Relaxed structures from a DFT study of interstitial O near the interface of amorphous HfO2 on amorphous InGa3Zn2O8

They can include metastable forms and reference structures, such as a clean host or a free molecule. Learned potentials proposed many of the starting structures, and made any amorphous part.

A periodic cell (Ga30Hf40In10O161Zn20, charge -1, net moment 1 μB), relaxed in HSE06:
261
Lattice="11 0 0 0 11 0 0 0 25.96" pbc="T T T"
O 6.306 8.418 0.05
Ga 0.873 4.873 0.194
O 0.623 1.325 0.364
Ga 1.824 9.319 0.566
O 4.524 5.754 0.741
O 4.303 10.991 0.663
O 0.617 7.963 0.788
O 3.481 8.463 0.908
Zn 4.752 1.899 0.97
O 10.273 5.842 0.977
In 9.707 2.448 1.075
O 7.709 9.966 1.379
Zn 7.269 0.864 1.737
O 1.834 5.49 1.701
O 7.191 5.861 1.722
Zn 7.089 7.958 1.804
In 9.777 9.835 1.865
O 1.02 10.34 1.933
Ga 1.382 1.286 2.113
Zn 5.701 4.586 2.088
Ga 4.511 9.775 2.086
O 3.137 2.019 2.171
O 6.199 2.624 2.16
Ga 0.515 6.76 2.284
O 0.575 3.01 2.393
In 3.472 6.766 2.432
O 9.055 7.787 2.361
O 9.352 0.886 2.481
Ga 8.906 5.612 2.541
O 8.897 3.727 2.556
Zn 2.616 3.832 2.697
O 5.218 8.078 2.873
O 5.766 0.057 2.999
O 1.721 7.856 3.148
O 4.22 4.911 3.373
O 3.339 10.172 3.457
Zn 7.546 2.887 3.627
O 10.6 5.783 3.572
Zn 4.041 1.017 3.691
Ga 1.517 9.665 3.724
Ga 0.157 4.053 3.883
O 10.276 9.658 4.001
O 1.171 0.75 4.065
O 8.186 6.056 4.304
In 10.086 0.807 4.507
In 9.041 7.963 4.501
Ga 6.744 10.655 4.477
O 1.89 4.245 4.569
Ga 5.436 7.882 4.715
O 7.089 8.89 4.69
O 8.023 0.969 4.945
O 3.463 6.897 4.882
O 10.232 2.965 5.039
O 6.604 3.58 5.103
Ga 3.443 5.054 5.148
O 3.692 1.963 5.273
Ga 7.217 5.205 5.567
O 1.604 9.31 5.574
O 5.9 6.452 5.725
O 5.872 0.25 5.978
In 1.901 1.278 6.005
Ga 2.747 8.03 6.111
Zn 5.066 2.915 6.176
O 4.557 8.706 6.32
O 9.726 7.906 6.453
O 10.808 0.345 6.554
Zn 0.005 9.334 6.669
Ga 7.461 1.116 6.767
Ga 10.424 3.409 6.806
O 4.065 4.544 6.818
Ga 4.725 10.391 7.094
O 1.04 2.663 7.299
O 7.946 5.187 7.281
O 10.527 5.154 7.287
O 3.014 0.023 7.366
Zn 5.642 7.254 7.416
O 6.326 2.329 7.575
O 9.085 2.33 7.593
Ga 9.112 6.622 7.621
O 2.019 7.448 7.688
O 8.313 10.772 7.786
Ga 9.93 0.639 8.211
O 7.401 7.656 8.209
Zn 0.899 5.921 8.276
O 0.38 9.836 8.647
O 5.78 10.386 8.579
In 7.676 3.621 8.714
Ga 4.188 4.7 8.748
Ga 7.441 9.419 8.837
O 4.522 6.694 8.883
Ga 2.177 10.376 8.882
Zn 1.733 2.693 9.016
O 3.741 2.909 9.112
Zn 5.514 1.526 9.166
O 10.183 6.912 9.212
Ga 2.826 7.422 9.419
O 5.979 4.664 9.501
O 3.434 9.207 9.543
O 2.35 5.495 9.573
O 1.931 0.817 9.943
O 9.93 1.001 10.043
Ga 10.703 8.725 10.012
O 7.174 2.083 10.128
O 8.922 9.354 10.114
In 6.328 6.635 10.168
O 8.797 4.197 10.476
O 6.4 8.824 10.454
O 1.329 7.867 10.578
Ga 4.853 9.891 10.638
O 4.804 0.705 10.706
Ga 9.537 5.877 10.689
O 1.113 3.19 10.76
Ga 8.322 0.945 10.992
In 3.348 2.075 11.116
Zn 0.527 0.495 11.186
O 8.142 6.896 11.153
Ga 1.835 4.868 11.39
Zn 7.311 3.484 11.699
O 3.515 4.081 11.67
O 10.966 5.349 11.678
Ga 7.918 8.84 11.664
O 0.07 9.631 11.816
O 5.184 6.594 11.887
In 10.377 3.107 12.132
O 7.618 10.72 12.162
O 4.491 9.364 12.344
O 8.469 2.069 12.502
Ga 1.132 8.075 12.472
Ga 4.779 4.997 12.566
O 2.918 1.071 12.833
O 2.072 6.353 12.789
O 0.139 1.269 12.932
O 6.076 3.822 13.073
Zn 5.681 8.048 13.14
O 1.217 3.743 13.371
O 10.592 7.456 13.383
O 7.588 8.274 13.352
Zn 3.408 10.286 13.526
Zn 10.361 10.437 13.45
O 9.606 4.266 13.748
Hf 0.187 5.547 13.851
O 2.138 8.667 13.996
Hf 7.399 0.843 14.07
Hf 1.829 2.03 14.172
O 4.244 5.269 14.341
Zn 8.979 7.603 14.52
Hf 3.119 6.928 14.663
O 8.847 10.72 14.683
O 5.724 1.857 14.944
O 4.895 7.875 14.894
Hf 5.338 3.806 15.212
O 0.251 10.481 15.155
O 6.156 10.466 15.21
O 8.539 2.152 15.302
O 1.591 5.718 15.317
O 2.971 10.988 15.297
O 3.179 2.926 15.451
O 7.059 4.901 15.644
O 9.996 5.974 15.576
Hf 8.936 4.162 15.726
O 0.679 1.925 15.829
Hf 9.95 0.831 16.086
O 8.019 7.92 16.147
Hf 1.579 9.481 16.164
Hf 4.7 0.534 16.277
Hf 6.144 8.698 16.323
O 2.64 7.658 16.573
O 10.948 8.131 16.81
O 10.948 4.08 16.926
Hf 0.618 6.226 17.035
Hf 1.876 3.056 17.15
O 5.33 3.903 17.215
O 4.53 9.664 17.197
O 5.459 7.09 17.52
O 9.759 10.414 17.536
O 8.452 4.284 17.691
O 5.941 1 17.805
O 3.478 1.819 17.848
Hf 9.027 8.493 17.831
O 1.879 10.395 17.813
O 9.583 1.87 17.852
Hf 6.795 5.489 17.872
O 2.124 4.887 18
O 7.192 9.486 18.064
Hf 3.732 7.97 18.428
O 1.029 2.026 18.688
O 8.178 6.795 18.718
Hf 10.126 3.656 18.842
Hf 5.258 2.701 18.893
O 10.751 5.772 18.87
O 1.718 7.552 19.031
Hf 10.016 0.465 19.251
Hf 2.551 0.611 19.336
O 6.16 4.608 19.544
Hf 6.416 10.829 19.476
O 3.851 6.326 19.645
O 10.132 8.41 19.581
O 5.054 9.007 19.705
O 6.913 1.992 19.901
Hf 1.769 5.654 19.926
O 3.063 9.584 20.033
O 4.56 0.907 20.055
O 8.405 10.703 20.143
O 8.874 4.508 20.219
O 0.695 10.842 20.172
O 0.667 3.991 20.404
Hf 9.455 6.485 20.434
O 9.802 2.106 20.467
O 4.168 3.416 20.469
Hf 0.943 8.81 20.536
O 2.299 1.676 21.18
Hf 4.734 5.303 21.229
Hf 7.605 3.301 21.254
O 0.417 6.816 21.275
O 8.083 7.719 21.344
Hf 0.493 2.35 21.548
O 6.325 10.068 21.467
O 2.665 5.612 21.753
Hf 4.416 9.094 21.771
Hf 4.168 2.006 22.039
O 6.629 4.911 22.044
O 5.327 7.199 22.015
O 10.396 9.518 22.015
Hf 8.234 9.642 21.957
O 2.337 8.433 22.119
O 9.137 5.697 22.429
O 6.177 2.184 22.538
O 4.069 10.965 22.521
O 4.207 3.994 22.93
Hf 7.277 6.676 22.937
O 8.652 2.867 22.953
Hf 1.655 6.787 23.072
O 0.435 3.502 23.17
O 0.465 0.969 23.263
O 8.782 10.79 23.61
O 7.46 8.634 23.651
Hf 10.776 10.178 23.836
Hf 9.619 4.421 23.918
O 0.346 8.197 23.994
O 4.373 8.933 23.99
O 3.178 1.723 24.088
Hf 7.087 2.196 24.392
O 3.131 6.387 24.413
O 0.336 5.8 24.53
O 5.83 5.979 24.494
Hf 3.937 10.842 24.547
O 6.083 0.293 24.666
Hf 1.272 2.229 24.674
O 8.571 6.382 24.72
Hf 4.145 4.51 24.807
O 1.926 10.244 24.961
O 8.055 3.845 25.16
Hf 7.548 9.997 25.218
Hf 4.679 7.483 25.336
O 5.423 3.022 25.413
Hf 10.204 7.354 25.41
O 2.341 3.854 25.497
O 10.681 3.517 25.56
O 9.666 9.405 25.609
Zn 7.217 5.435 25.825
O 8.176 1.24 25.916

A periodic cell (Ga30Hf40In10O161Zn20, charge -2), relaxed in HSE06:
261
Lattice="11 0 0 0 11 0 0 0 25.96" pbc="T T T"
O 6.287 8.421 0.072
Ga 0.87 4.875 0.183
O 0.612 1.321 0.359
Ga 1.817 9.316 0.557
O 4.286 10.983 0.662
O 4.518 5.745 0.752
O 0.601 7.968 0.791
Zn 4.74 1.889 0.948
O 3.469 8.453 0.907
O 10.264 5.843 0.982
In 9.699 2.443 1.064
O 7.701 9.964 1.398
Zn 7.259 0.863 1.739
O 1.824 5.486 1.7
O 7.186 5.851 1.723
Zn 7.08 7.947 1.806
In 9.773 9.831 1.862
O 1.021 10.337 1.934
Ga 1.376 1.281 2.101
Zn 5.681 4.58 2.065
Ga 4.504 9.767 2.076
O 3.131 2.015 2.166
O 6.182 2.619 2.163
Ga 0.509 6.758 2.28
O 0.574 3.005 2.394
In 3.468 6.759 2.419
O 9.045 7.782 2.366
O 9.357 0.883 2.482
Ga 8.904 5.612 2.532
O 8.901 3.724 2.558
Zn 2.606 3.828 2.691
O 5.211 8.072 2.876
O 5.76 0.052 2.999
O 1.718 7.848 3.15
O 4.21 4.902 3.375
O 3.341 10.165 3.459
Zn 7.531 2.9 3.611
O 10.596 5.782 3.574
Zn 4.041 1.015 3.679
Ga 1.519 9.659 3.719
Ga 0.147 4.049 3.877
O 10.273 9.653 4.002
O 1.17 0.745 4.065
O 8.184 6.05 4.303
In 10.084 0.804 4.501
In 9.036 7.959 4.5
Ga 6.741 10.646 4.474
O 1.879 4.238 4.572
Ga 5.427 7.872 4.714
O 7.082 8.882 4.697
O 8.023 0.955 4.947
O 3.462 6.891 4.885
O 10.23 2.96 5.04
O 6.609 3.573 5.107
Ga 3.434 5.047 5.144
O 3.694 1.961 5.265
Ga 7.218 5.201 5.566
O 1.603 9.304 5.572
O 5.899 6.446 5.728
O 5.868 0.245 5.976
In 1.901 1.279 5.997
Ga 2.744 8.025 6.11
Zn 5.065 2.913 6.172
O 4.554 8.701 6.322
O 9.728 7.901 6.451
O 10.808 0.342 6.553
Zn 0.002 9.332 6.664
Ga 7.457 1.109 6.763
Ga 10.426 3.405 6.805
O 4.059 4.538 6.814
Ga 4.724 10.387 7.093
O 1.042 2.659 7.299
O 10.534 5.15 7.287
O 7.955 5.182 7.276
O 3.014 0.023 7.359
Zn 5.645 7.254 7.416
O 6.327 2.324 7.571
O 9.087 2.328 7.591
Ga 9.118 6.617 7.622
O 2.021 7.44 7.686
O 8.313 10.769 7.781
Ga 9.929 0.637 8.207
O 7.407 7.651 8.203
Zn 0.902 5.915 8.282
O 0.385 9.825 8.641
O 5.783 10.38 8.575
In 7.678 3.618 8.713
Ga 4.186 4.699 8.745
Ga 7.446 9.414 8.834
O 4.526 6.696 8.882
Ga 2.178 10.372 8.874
Zn 1.738 2.685 9.014
O 3.746 2.905 9.109
Zn 5.51 1.54 9.167
O 10.192 6.906 9.212
Ga 2.832 7.42 9.416
O 5.979 4.665 9.479
O 3.439 9.206 9.529
O 2.358 5.488 9.569
O 1.931 0.81 9.936
O 9.935 0.995 10.036
Ga 10.71 8.72 10.012
O 7.177 2.082 10.128
O 8.928 9.349 10.104
In 6.337 6.628 10.166
O 6.409 8.821 10.447
O 8.791 4.202 10.463
O 1.34 7.859 10.573
Ga 4.86 9.893 10.624
O 4.798 0.705 10.693
Ga 9.548 5.87 10.694
O 1.142 3.178 10.768
Ga 8.331 0.951 10.994
In 3.343 2.076 11.123
O 8.153 6.896 11.144
Zn 0.532 0.485 11.185
Ga 1.85 4.866 11.397
Zn 7.334 3.489 11.711
O 3.534 4.083 11.666
O 10.975 5.325 11.675
Ga 7.928 8.844 11.658
O 0.071 9.62 11.807
O 5.196 6.589 11.882
In 10.405 3.095 12.16
O 7.632 10.721 12.161
O 4.501 9.362 12.326
O 8.491 2.071 12.498
Ga 1.145 8.064 12.469
Ga 4.786 5 12.58
O 2.934 1.06 12.833
O 2.08 6.34 12.786
O 0.159 1.255 12.928
O 6.085 3.82 13.069
Zn 5.691 8.05 13.129
O 7.6 8.27 13.34
O 1.233 3.724 13.384
O 10.601 7.439 13.364
Zn 3.434 10.274 13.533
Zn 10.373 10.429 13.452
O 9.62 4.268 13.751
Hf 0.209 5.538 13.862
O 2.151 8.663 13.976
Hf 7.414 0.834 14.09
Hf 1.86 2.01 14.195
O 4.263 5.282 14.352
Zn 8.988 7.578 14.506
Hf 3.132 6.945 14.684
O 8.867 10.713 14.692
O 4.898 7.899 14.874
O 5.756 1.866 14.963
O 0.281 10.496 15.14
Hf 5.357 3.811 15.226
O 6.164 10.471 15.2
O 8.566 2.151 15.303
O 1.612 5.713 15.324
O 2.997 10.985 15.295
O 3.213 2.921 15.441
O 7.076 4.9 15.636
O 10.018 5.978 15.571
Hf 8.954 4.168 15.739
O 0.704 1.933 15.843
Hf 9.978 0.833 16.096
O 8.022 7.886 16.122
Hf 1.593 9.491 16.176
Hf 4.714 0.554 16.298
Hf 6.162 8.691 16.319
O 2.651 7.682 16.573
O 10.961 8.144 16.787
O 10.968 4.098 16.926
Hf 0.66 6.253 17.048
Hf 1.899 3.078 17.163
O 5.355 3.885 17.223
O 4.554 9.686 17.224
O 5.469 7.092 17.501
O 9.764 10.42 17.532
O 8.461 4.295 17.692
O 5.957 0.969 17.831
O 3.49 1.803 17.837
Hf 9.046 8.486 17.803
O 1.831 10.458 17.791
O 9.598 1.881 17.852
Hf 6.796 5.505 17.885
O 2.144 4.909 18.012
O 7.23 9.482 17.98
Hf 3.793 8.045 18.52
O 1.056 2.12 18.707
O 8.184 6.809 18.714
Hf 10.146 3.674 18.842
Hf 5.278 2.674 18.908
O 10.759 5.792 18.862
O 1.728 7.571 19.026
Hf 9.903 0.462 19.269
Hf 2.51 0.613 19.352
Hf 6.316 10.662 19.453
O 6.147 4.64 19.551
O 10.131 8.429 19.56
O 3.851 6.353 19.678
O 5.171 8.935 19.731
O 6.91 2.027 19.921
Hf 1.77 5.686 19.933
O 4.536 0.881 20.053
O 2.881 9.633 20.059
O 8.321 10.647 20.13
O 8.875 4.537 20.21
O 0.598 10.924 20.171
O 0.646 4.022 20.43
Hf 9.46 6.512 20.43
O 9.758 2.13 20.467
O 4.18 3.404 20.472
Hf 0.948 8.863 20.537
O 2.287 1.692 21.194
Hf 7.623 3.312 21.244
Hf 4.737 5.304 21.233
O 0.417 6.843 21.27
O 8.076 7.732 21.353
Hf 0.475 2.348 21.53
O 6.293 10.113 21.54
Hf 4.406 9.107 21.675
O 2.656 5.608 21.762
Hf 4.17 1.994 22.03
O 5.317 7.189 22.038
O 10.367 9.546 22.017
Hf 8.189 9.656 21.979
O 6.63 4.91 22.054
O 2.336 8.432 22.137
O 9.138 5.703 22.431
O 4.027 10.959 22.51
O 6.172 2.187 22.555
O 4.201 3.99 22.931
Hf 7.262 6.678 22.929
O 8.654 2.862 22.96
Hf 1.652 6.799 23.061
O 0.427 3.494 23.168
O 0.451 0.969 23.261
O 8.755 10.805 23.63
O 7.456 8.628 23.677
Hf 10.752 10.186 23.834
Hf 9.616 4.42 23.911
O 0.32 8.202 23.99
O 4.375 8.932 23.992
O 3.174 1.724 24.095
Hf 7.086 2.192 24.385
O 3.117 6.382 24.426
O 0.329 5.804 24.533
O 5.822 5.975 24.504
Hf 3.928 10.827 24.524
O 6.07 0.295 24.68
Hf 1.269 2.227 24.662
O 8.562 6.377 24.725
Hf 4.137 4.506 24.8
O 1.915 10.241 24.956
O 8.057 3.837 25.166
Hf 7.53 9.995 25.232
Hf 4.669 7.488 25.315
O 5.423 3.028 25.419
Hf 10.19 7.354 25.404
O 2.336 3.849 25.5
O 10.679 3.519 25.56
O 9.649 9.405 25.62
Zn 7.211 5.425 25.822
O 8.167 1.237 25.932

A periodic cell (Ga30Hf40In10O160Zn20), relaxed in r2SCAN:
260
Lattice="11 0 0 0 11 0 0 0 25.96" pbc="T T T"
O 8.227 1.218 -0.002
Ga 0.912 4.899 0.138
O 0.687 1.273 0.336
O 5.824 8.802 0.399
Ga 1.733 9.335 0.511
O 4.477 5.683 0.709
O 10.235 5.852 0.738
O 0.213 8.25 0.725
O 4.085 10.995 0.664
Zn 4.827 1.833 0.921
O 3.243 8.321 0.861
In 9.761 2.393 1.098
O 8.02 9.729 1.228
Zn 7.331 7.833 1.462
Zn 7.462 0.618 1.714
O 1.72 5.545 1.684
O 7.192 5.828 1.743
Ga 4.672 9.619 1.885
In 9.961 9.694 1.981
O 1.107 10.352 1.962
Ga 1.449 1.258 2.095
O 3.159 2.035 2.137
Zn 5.624 4.604 2.064
O 6.029 2.671 2.199
Ga 0.233 6.824 2.2
O 0.559 2.934 2.367
O 9.4 0.78 2.461
O 8.802 3.615 2.535
In 3.289 6.769 2.53
O 9.274 7.603 2.509
Zn 2.636 3.826 2.66
Ga 8.813 5.48 2.688
O 5.952 10.952 2.821
O 5.071 7.923 2.885
O 1.509 7.881 3.088
O 4.162 4.917 3.38
O 3.52 10.105 3.366
O 10.568 5.605 3.48
Zn 4.122 0.979 3.559
Zn 7.408 2.778 3.574
Ga 1.721 9.67 3.714
Ga 0.201 3.957 3.881
O 1.217 0.68 4.063
O 10.135 9.659 4.145
O 8.172 5.977 4.411
Ga 6.753 10.585 4.431
In 10.087 0.78 4.512
O 1.912 4.076 4.586
In 8.979 7.92 4.58
Ga 5.391 7.819 4.675
O 7.03 8.81 4.694
O 7.994 0.943 4.903
O 3.257 6.804 4.907
O 10.243 2.901 5.039
O 6.589 3.489 5.128
O 3.756 1.851 5.197
Ga 3.425 4.979 5.178
Ga 7.128 5.129 5.603
O 1.654 9.306 5.566
O 5.772 6.357 5.702
O 5.869 0.16 5.939
In 1.941 1.275 5.975
Zn 5.044 2.829 6.161
Ga 2.698 7.962 6.172
O 4.521 8.625 6.327
O 9.736 7.865 6.505
O 10.828 0.335 6.564
Zn 10.978 9.342 6.56
Ga 7.437 1.062 6.729
Ga 10.441 3.348 6.805
O 4.044 4.439 6.854
Ga 4.712 10.331 7.068
O 1.088 2.663 7.293
O 10.497 5.094 7.318
O 7.877 5.168 7.314
O 3.026 0.013 7.381
Zn 5.621 7.21 7.394
O 6.297 2.257 7.571
O 9.081 2.276 7.572
Ga 9.106 6.561 7.633
O 1.979 7.396 7.754
O 8.299 10.716 7.762
Ga 9.92 0.573 8.206
O 7.364 7.616 8.224
Zn 0.897 5.829 8.305
O 0.361 9.807 8.638
O 5.743 10.353 8.586
In 7.682 3.549 8.67
Ga 4.202 4.62 8.781
Ga 7.423 9.393 8.837
O 4.526 6.607 8.878
Ga 2.17 10.313 8.862
Zn 1.753 2.623 9.017
Zn 5.452 1.47 9.165
O 3.76 2.829 9.166
O 10.185 6.864 9.221
Ga 2.828 7.352 9.465
O 3.431 9.143 9.548
O 6.006 4.577 9.614
O 2.35 5.434 9.624
O 1.94 0.742 9.96
O 9.895 0.98 10.036
Ga 10.705 8.664 9.983
O 7.158 2.01 10.089
O 8.935 9.302 10.116
In 6.319 6.617 10.166
O 8.859 4.134 10.447
O 6.415 8.819 10.482
O 1.31 7.825 10.61
Ga 4.835 9.851 10.642
Ga 9.543 5.849 10.691
O 4.833 0.67 10.786
O 1.126 3.114 10.76
Ga 8.304 0.915 11.018
Zn 0.477 0.431 11.129
In 3.306 1.972 11.195
O 8.133 6.838 11.189
Ga 1.842 4.766 11.429
Zn 7.186 3.463 11.512
O 3.548 3.997 11.715
O 10.966 5.303 11.703
Ga 7.947 8.793 11.677
O 5.068 6.666 11.848
O 0.076 9.605 11.881
In 10.245 3.151 12.027
O 7.718 10.667 12.228
O 4.462 9.325 12.355
O 8.323 2.106 12.505
Ga 4.739 5.051 12.532
Ga 1.125 8.047 12.497
O 10.955 1.296 12.801
O 2.115 6.33 12.83
O 2.793 0.939 12.926
O 6.282 4.163 12.977
Zn 5.675 8.049 13.156
O 1.289 3.722 13.313
O 10.583 7.388 13.41
O 7.574 8.236 13.371
Zn 10.375 10.437 13.472
Zn 3.463 10.229 13.607
O 9.713 4.2 13.857
Hf 0.265 5.511 13.88
Hf 7.426 0.83 14.085
Hf 1.527 1.93 14.094
O 2.091 8.63 14.072
O 4.351 5.25 14.395
Zn 8.923 7.441 14.492
O 5.721 2.063 14.711
Hf 3.195 6.928 14.695
O 8.949 10.714 14.747
Hf 5.838 4.055 15.033
O 4.93 7.959 14.955
O 0.593 10.916 15.06
O 6.132 10.639 15.235
O 8.432 2.165 15.362
O 1.701 5.649 15.364
O 2.974 2.391 15.509
O 3.351 10.561 15.51
O 7.423 5.077 15.639
O 0.289 2.358 15.693
O 10.136 5.942 15.655
Hf 9.237 4.063 15.88
Hf 9.95 0.917 16.105
Hf 4.612 1.005 16.104
O 7.992 7.928 16.11
Hf 1.604 9.509 16.128
Hf 6.192 8.892 16.378
O 2.714 7.678 16.592
O 0.034 8.158 16.657
O 5.472 4.024 17.041
Hf 1.837 3.025 17.148
Hf 0.748 6.259 17.061
O 0.01 4.15 17.158
O 5.526 7.217 17.532
O 10.188 10.444 17.476
O 5.985 1.242 17.579
Hf 9.179 8.587 17.648
O 8.498 4.354 17.816
Hf 6.866 5.645 17.784
O 7.542 9.779 17.818
O 3.546 1.933 17.887
O 9.555 1.903 17.886
O 4.985 9.741 17.887
O 2.217 10.096 17.881
O 2.254 4.864 17.997
Hf 3.729 8.115 18.411
O 1.095 1.736 18.494
O 8.268 6.959 18.638
Hf 5.331 2.863 18.785
O 10.808 5.836 18.887
Hf 10.087 3.729 18.983
O 1.704 7.559 18.98
Hf 10.124 0.46 19.244
Hf 6.462 10.968 19.188
Hf 2.739 0.523 19.294
O 6.189 4.785 19.462
O 10.187 8.552 19.485
O 3.894 6.483 19.65
O 6.991 2.153 19.759
Hf 1.823 5.65 19.888
O 4.699 0.953 19.958
O 3.301 9.456 20.078
O 8.4 10.841 20.099
O 0.83 10.824 20.184
O 0.816 3.905 20.271
Hf 9.488 6.718 20.289
O 9.928 2.128 20.437
O 4.267 3.462 20.431
O 9.03 4.702 20.525
Hf 1.048 8.809 20.495
O 6.186 9.735 20.864
O 2.437 1.625 21.099
Hf 4.78 5.344 21.172
Hf 7.596 3.357 21.261
O 0.4 6.835 21.256
Hf 0.629 2.288 21.521
O 8.209 7.697 21.488
O 2.703 5.587 21.693
Hf 4.41 9.088 21.859
Hf 8.107 9.781 21.863
Hf 4.257 2.045 22.019
O 6.711 5.019 22.02
O 5.286 7.207 22.01
O 10.244 9.604 21.975
O 2.319 8.463 22.116
O 6.266 2.216 22.458
O 4.331 10.986 22.518
O 8.757 2.879 22.843
O 4.293 4.015 22.899
Hf 7.118 6.803 23.034
O 0.588 3.488 23.092
Hf 1.699 6.72 23.064
O 0.48 0.985 23.205
O 8.168 0.121 23.395
O 7.028 8.812 23.458
O 9.032 6.088 23.552
Hf 0.012 10.074 23.737
Hf 9.769 4.258 23.914
O 0.466 8.127 23.92
O 3.227 1.7 24.001
O 4.267 8.897 24.014
Hf 7.225 2.027 24.323
O 0.415 5.737 24.447
O 3.17 6.345 24.376
O 5.881 6.029 24.561
Hf 3.993 10.842 24.575
Hf 1.348 2.172 24.667
O 6.023 0.306 24.839
Hf 4.227 4.435 24.834
O 1.898 10.245 24.872
O 9.599 9.516 24.991
O 8.128 3.842 25.085
Hf 7.532 9.892 25.12
Hf 10.041 7.309 25.178
O 5.506 2.954 25.331
Hf 4.564 7.446 25.43
O 10.748 3.45 25.527
O 2.39 3.818 25.484
O 8.05 7.433 25.509
Zn 7.391 5.448 25.808
